DFT results

Q: What does WC give for rhombohedral AlInSc2O6 [R3, #146] (remark: doubtful: it includes the strain energy of another functional's geometry)?
A: The energy of mixing from InScO3 and AlScO3 in the R32 structure is -8.425 meV/atom.